Computed values

Calculations on B trapped at a vacancy of Ti in TiAlN<sub>2</sub> (space group I4<sub>1</sub>/amd) (B–N coordination 3, one Al shifted from its own site onto the Ti sublattice, vacancy formation included, chemical potentials from α-rhombohedral B and the pure element for the removed Ti) with r²SCAN+rVV10 on rescaled r²SCAN geometries (remark: not checked against measurements) yield a heat of solution without zero-point correction of 4.10 eV.
With r²SCAN, we obtain for a gold-on-nickel substitution (Au<sub>Ni</sub>) in trinickel silicide (Ni<sub>3</sub>Si) (space group Pm-3m) (remark: not checked against measurements) a defect formation energy of dissolved Au, chemical potentials fixed by bulk Au and bulk Ni of 1.52 eV.
With RPBE on r²SCAN geometries, we obtain for a rhodium-on-silicon substitution (Rh<sub>Si</sub>) in tungsten disilicide (WSi<sub>2</sub>) (space group I4/mmm) (chemical potentials bounded by the elemental phases or spontaneous vacancy formation, competing compounds not considered) (remark: not checked against measurements; may not be converged with the cell's size) a solution energy of Rh under W-rich conditions, relative to bulk Rh of 1.46 eV and a solution energy of Rh under Si-rich conditions, relative to bulk Rh of 1.91 eV.
Calculations on an added silver atom in amorphous SiO<sub>2</sub> with OH/Si = 1/6 (charge state +2, E<sub>F</sub> at midgap, averaged over the lowest-energy site of each cell) with r²SCAN (remark: not checked against measurements; the glass is a bond-switching model; an electronic state is unsure) yield an incorporation energy with respect to bulk Ag of 5.30 eV and a dissolution energy with respect to a free Ag atom of 2.42 eV.
Calculations on the magnesium interstitial (Mg<sub>i</sub>) in niobium carbide (NbC) (space group Fm-3m) with RPBE on r²SCAN geometries (remark: not checked against measurements; the ideal crystal is unstable in this method) yield a heat of solution of Mg from bulk magnesium of 8.53 eV.
Calculations on one Ne atom in Ga<sub>2</sub>O<sub>3</sub> in the amorphous state (min.-energy site, 1 cell, d(center–nearest atom) = 2.24 Å in pristine glass, min. contact d(Ne···O) = 2.43 Å) with rev-vdW-DF2 on r²SCAN+rVV10 geometries (remark: not checked against measurements; a learned potential made the glass) yield a solution energy E<sub>sol</sub> (gas-phase reference, negative = bound) of 0.54 eV.
Calculations on the palladium interstitial (Pd<sub>i</sub>) in rhodium silicide (RhSi) (space group Pnma) with r²SCAN (remark: not checked against measurements; it pushes an atom of Rh off its site) yield a heat of solution of Pd from bulk palladium of 2.89 eV.
With RPBE on r²SCAN geometries, we obtain for a tin-on-silicon substitution (Sn<sub>Si</sub>) in dinickel silicide (Ni<sub>2</sub>Si) (space group Pnma) (chemical potentials bounded by the elemental phases or spontaneous vacancy formation, competing compounds not considered) (remark: not checked against measurements) a solution energy of Sn under Ni-rich conditions, relative to bulk Sn of 0.14 eV and a solution energy of Sn under Si-rich conditions, relative to bulk Sn of 1.68 eV.